DFT results

1. zinc blende GaSb, strontium replacing gallium (Sr_Ga): hybrid DFT (HSE06) nearest-neighbour Sr–Sb distance, charge state +1 3.09 angstrom, displacement of Sr from the lattice site in charge state +1 1.39 angstrom, nearest-neighbour Sr–Sb distance, charge state 0 3.07 angstrom, displacement of Sr from the lattice site in charge state 0 1.31 angstrom